DFT results

formula	symmetry	case	functional	remark	result	measured
MoRe2As7	Cmce, orthorhombic	-	HSE06 hybrid DFT	-	computed minimum direct band gap 1.49 eV	-
delafossite palladium cobalt oxide	R-3m, rhombohedral	-	r2SCAN meta-GGA	-	formation enthalpy -1.07 eV atom⁻¹	-
KSc3O5	P-6m2, hexagonal	(0001) facet	r2SCAN meta-GGA	may be polar	surface energy σ 2.18 J m-2	-
ilmenite-type NiMnO3	R-3	-	r2SCANh	-	maximum magnetic moment on an individual atom 2.51 μB; saturation magnetization 0.25 T; lowest energy among non-FM spin configurations, referenced to FM -83 meV per magnetic atom	ordered moment 2.2 μB (for Mn, neutron diffraction), saturation magnetisation 0.126 T (ilmenite, 298 K)
Cs2(N3)I	P4/mbm, tetragonal	(201) facet	r2SCAN+rVV10	-	surface energy σ 0.28 J m-2	-
La5Ga3Ti3O18	C2/m, monoclinic	-	HSE06 hybrid DFT	-	net magnetization 0.00 Bohr magnetons per atom	-
ThMgPN	P4/nmm, tetragonal	-	r2SCAN meta-GGA	-	crystallographic density Dx 6.47 g cm⁻³; cohesive energy (E_coh) 5.44 eV atom⁻¹	-
Rb2CuVTe2Se2	C2/c, monoclinic	-	DFT (PBEsol)	-	bulk elastic modulus 18 GPa	-
VCoB	Pnma, orthorhombic	-	DFT (PBEsol)	-	bulk elastic modulus 295 GPa	-
CaZnO2	R-3m, rhombohedral	-	HSE06 hybrid DFT	-	mean atomic volume 11.6 A^3/atom	-
CsYZnTe3	Cmcm	(010) surface	HSE06, as a correction to r2SCAN+rVV10	-	ionisation potential at the HSE06 level 3.07 eV; EA (HSE06, most stable surface) 0.96 eV	-
GaAlO3	R-3, rhombohedral	-	HSE06+D3	-	formation enthalpy -2.62 eV atom⁻¹	-
ScHfZn4	F-43m	-	r2SCAN meta-GGA	-	crystallographic density Dx 8.22 g cm⁻³; formation energy with respect to competing phases 41 meV atom⁻¹; cohesive energy (E_coh) 3.02 eV atom⁻¹; D(EF) 0.50 per eV per atom	-
NaSc3Ga4Hf2N10	R3m, rhombohedral	-	r2SCAN meta-GGA	-	mean atomic volume 11.8 A^3/atom	-
CdGa2SiAs4	I-4, tetragonal	-	G0W0 with spin-orbit coupling	-	computed energy gap 0.95 eV	-
Ti2Mo2Au6N3	R-3m, rhombohedral	-	r2SCAN meta-GGA	-	formation enthalpy -0.64 eV atom⁻¹	-
Cu4Al6P16S	Fd-3m	-	r2SCAN+rVV10	-	net magnetization 0.00 Bohr magnetons per atom	-
Ca2Ti5O9	P1, triclinic	-	r2SCAN+U	-	net magnetization 0.00 Bohr magnetons per atom	-
In4Sn3Ta3S20	P1, triclinic	(001) facet	r2SCAN meta-GGA	-	surface energy σ 0.03 J m-2	-
CaCdBe(SeO4)F4	I-4m2	-	r2SCAN meta-GGA	-	mean atomic volume 12.8 A^3/atom	-
Hf4Ta2TlB8Bi	Imm2, orthorhombic	-	DFT (PBEsol)	-	weighted surface energy of the Wulff shape 0.75 J m-2; percentage of total facet area from the dominant form in the equilibrium morphology 80 %; equilibrium morphology flatness 7; elongation of the equilibrium morphology 1.08; sphericity of the Wulff shape 0.52; formation energy E_f of 5 nm NPs -0.629 eV atom⁻¹	-
Mo4NiPt3	Pmmn	(011) surface	r2SCAN meta-GGA	-	surface energy σ 2.52 J m-2	-
Sr3Y8CuF32	Cm, monoclinic	compare: mixture	DFT-LDA	-	DFT-LDA atomic volume 12.74 A^3/atom; energy of formation ΔEf (DFT-LDA) -4.144 eV atom⁻¹; highest LDA on-site magnetic moment 0.67 μB	-
ZrZnGa2	I4/mmm, tetragonal	(107) facet	r2SCAN meta-GGA	-	surface energy σ 1.43 J m-2	-
BiInF8	C2/m	-	HSE06+D3	-	computed minimum direct band gap 5.11 eV; computed electronic band gap Eg with SOC included 5.15 eV; crystallographic density Dx 4.33 g cm⁻³; formation energy with respect to competing phases 14 meV atom⁻¹	-
La2CeNiO6	P4/mmm, tetragonal	-	r2SCAN+U	-	mean atomic volume 14.2 A^3/atom	-
Sc2HfN3	Immm, orthorhombic	hydrogen in an interstitial position (H_i)	r2SCAN meta-GGA	-	interstitial hydrogen binding energy -1.60 eV; lattice volume expansion due to a single hydrogen interstitial 3.4 Å^3; net cell magnetic moment change ΔM for one added H atom 0.00 μB	-
NiHf2S4	C2/m, monoclinic	-	HSE06 with spin-orbit coupling	-	offset of the lowest direct bandgap above the fundamental bandgap (HSE06 hybrid functional with spin–orbit interaction) 0.00 eV; decrease in the HSE06 bandgap on including SOC 0.01 eV	-
NaTaSe2	P63/mmc	-	r2SCAN meta-GGA	-	bulk elastic modulus 71 GPa	-
Pd3PbSnGe	Pnma	-	r2SCAN meta-GGA	-	net magnetization 0.00 Bohr magnetons per atom	-
Ba3PoS2	P6_3/mmc, hexagonal	-	r2SCAN+rVV10	-	crystallographic density Dx 5.17 g cm⁻³; formation energy with respect to competing phases 53 meV atom⁻¹; cohesive energy (E_coh) 4.74 eV atom⁻¹	-
Zr3In	Pm-3n	(310) surface	r2SCAN meta-GGA	-	surface energy σ 1.75 J m-2	-